Simulation summary

SG4 gives Ag6SiGeTe8 (Pm) a density of states within about 0.4 eV of the Fermi level of 0.513 states/eV per atom. DFT-LDA gives the point defect Sb_{Si} in YAu2Si2 (yttrium gold silicide) (I4/mmm) (on 1 of 10 sublattice sites) a density of states within about 0.4 eV of the Fermi level of 0.246 states/eV per atom. BEEF-vdW gives the point defect Bi_{Ga} in D03 Fe3Ga (Fm-3m) (on 1 of 8 sublattice sites) a density of states within about 0.4 eV of the Fermi level of 0.949 states/eV per atom, a spin polarisation near the Fermi level of -45.72 %, a net spin moment of the cell of 52.74 μB and a largest spin moment on one atom of 2.500 μB. r2SCAN meta-GGA predicts that the point defect S_{Se} in In2GaTe2Se (C2) (on 1 of 5 sublattice sites) has a density of states within about 0.4 eV of the Fermi level of 0.376 states/eV per atom. r2SCAN meta-GGA gives YCu6Ga6 (C2/m) a density of states within about 0.4 eV of the Fermi level of 0.241 states/eV per atom. HSE06 hybrid DFT predicts that Pd substituting for Au (14-fold site) in Mg4Au3Cu (R-3m) (1 in 12) has a density of states within about 0.4 eV of the Fermi level of 0.237 states/eV per atom. DFT (PBEsol) predicts that Ti3Ga (Pm-3n) has a density of states within about 0.4 eV of the Fermi level of 1.293 states/eV per atom. r2SCAN meta-GGA predicts that the point defect Ca_{i}^0 in CaIn2Bi intermetallic (P4/mmm) (supercell of 32 atoms) has a density of states within about 0.4 eV of the Fermi level of 0.397 states/eV per atom. r2SCAN meta-GGA predicts that the point defect Ti_{Pt}^0 in TiPtCuAl intermetallic (F-43m) (supercell of 32 atoms) has a density of states within about 0.4 eV of the Fermi level of 0.622 states/eV per atom. rev-vdW-DF2 predicts that the point defect V_{P}^0 in TaNb3As2P2 (C2) (supercell of 32 atoms) has a density of states within about 0.4 eV of the Fermi level of 0.397 states/eV per atom. r2SCAN-L predicts that the point defect Pd_{Mg}^0 in MgZrPd2 intermetallic (P4/mmm) (supercell of 32 atoms) has a density of states within about 0.4 eV of the Fermi level of 0.712 states/eV per atom. DFT (PBEsol) gives Ta5Nb2C7 (R-3m) a density of states within about 0.4 eV of the Fermi level of 0.320 states/eV per atom, a shear modulus (Hill average) of 231.3 GPa, a Young's modulus (Hill average) of 564.9 GPa, an elastic constant C11 of 632.5 GPa, an elastic constant C12 of 166.2 GPa and an elastic constant C13 of 214.0 GPa. DFT-LDA gives ScPd6PbGe (scandium palladium lead germanide) (P-6) a density of states within about 0.4 eV of the Fermi level of 0.345 states/eV per atom. HSE06 hybrid DFT predicts that N substituting for C in Mo5Ge3C (P63/mcm) (1 in 4) has a density of states within about 0.4 eV of the Fermi level of 0.499 states/eV per atom. r2SCAN meta-GGA predicts that the point defect Ca_{Fe} (next to 4 Al and 4 Fe) in Fe3Al intermetallic (Fm-3m) (on 1 of 24 sublattice sites) has a density of states within about 0.4 eV of the Fermi level of 0.688 states/eV per atom, a spin polarisation near the Fermi level of -50.14 %, a net spin moment of the cell of 57.09 μB and a largest spin moment on one atom of 2.703 μB. vdW-DF3-opt1 gives a neutral Ni vacancy (site 1 of 4) in Sc3Ni8In (P3m1) (36-atom cell) a density of states within about 0.4 eV of the Fermi level of 0.814 states/eV per atom. HISS predicts that the point defect Sn_{In} (site 2 of 2) in Rh4NiZnIn2 intermetallic (P4/mmm) (25% Sn substitution) has a density of states within about 0.4 eV of the Fermi level of 0.189 states/eV per atom, a spin polarisation near the Fermi level of -22.01 %, a net spin moment of the cell of 4.183 μB and a largest spin moment on one atom of 1.473 μB. r2SCAN+SOC predicts that the point defect V_{Ca}^0 in CaHf3N4 (calcium hafnium nitride) (P63/mmc) (supercell of 48 atoms) has a density of states within about 0.4 eV of the Fermi level of 0.203 states/eV per atom. r2SCAN+rVV10+SOC predicts that the point defect V_{Sc}^0 in LaScNi2Ga2 intermetallic (P-3m1) (supercell of 24 atoms) has a density of states within about 0.4 eV of the Fermi level of 0.754 states/eV per atom. optPBE-vdW gives Ti6V6CrCu2 intermetallic (Fmmm) a density of states within about 0.4 eV of the Fermi level of 1.342 states/eV per atom. optPBE-vdW predicts that the point defect Co_{Ir}^0 in IrCo3Ni4 intermetallic (C2/m) (supercell of 32 atoms) has a density of states within about 0.4 eV of the Fermi level of 1.271 states/eV per atom, a spin polarisation near the Fermi level of -53.11 %, a net spin moment of the cell of 32.32 μB and a largest spin moment on one atom of 1.674 μB. HSE06 hybrid DFT predicts that the point defect Ge_{As} in LaPtAs (lanthanum platinum arsenide) (P63/mmc) (on 1 of 12 sublattice sites) has a density of states within about 0.4 eV of the Fermi level of 0.164 states/eV per atom. DFT (PBEsol) gives Ba7Au2In2 intermetallic (C2/m) (remark: doubtful: the average over energy may be far from the value at the Fermi level itself, and can even change the other way) a density of states within about 0.4 eV of the Fermi level of 1.012 states/eV per atom. r2SCAN meta-GGA gives a neutral O vacancy in Sc5O2 (P-1) (28-atom cell) a density of states within about 0.4 eV of the Fermi level of 1.043 states/eV per atom. BLYP predicts that IrGe2 (iridium germanide) (Fm-3m) has a density of states within about 0.4 eV of the Fermi level of 0.436 states/eV per atom. HSE06+D3(BJ) gives ZrV2SnSe8 (zirconium vanadium tin selenide) (C2) a density of states within about 0.4 eV of the Fermi level of 0.146 states/eV per atom, a spin polarisation near the Fermi level of 58.28 % and a largest spin moment on one atom of 1.378 μB. HSE06+D3(BJ) predicts that ordered NbS0.5Se1.5 (P-6m2) has a density of states within about 0.4 eV of the Fermi level of 0.617 states/eV per atom. HSE06 hybrid DFT predicts that the point defect Y_{U} in UReB3 (uranium rhenium boride) (P63/mmc) (on 1 of 6 sublattice sites) has a density of states within about 0.4 eV of the Fermi level of 0.239 states/eV per atom. HSE06 hybrid DFT gives Ti7VCN7 (R3m) a density of states within about 0.4 eV of the Fermi level of 0.318 states/eV per atom. SOGGA gives a neutral Pb vacancy in La5Pb3Sb (P63/mcm) (36-atom cell) a density of states within about 0.4 eV of the Fermi level of 0.945 states/eV per atom. DFT (PBEsol) gives Pt substituting for Ni in MgNiSi3 (C2/m) (1 in 10) a density of states within about 0.4 eV of the Fermi level of 0.257 states/eV per atom. HSE06 hybrid DFT gives the point defect As_{P} in V3P (vanadium phosphide) (Pm-3n) (on 1 of 8 sublattice sites) a density of states within about 0.4 eV of the Fermi level of 0.388 states/eV per atom.